DFT results

compound, system, method, remark, σn at ε = 21% [GPa], σn at ε = 24% [GPa], σn at ε = 27% [GPa]
C_i at the Σ5 (310)[001] STGB in fcc Cu, "0.20 nm² of GB area per C atom, stretched perpendicular to the GB plane at 0 K, in-plane lattice parameters fixed, bicrystal of 40 sites, 3.6 Å minimum width, GBs 12 Å apart, strain measured from the undoped bicrystal length, tension taken as positive", RPBE, not fully relaxed, 7.9, 7.9, 8.3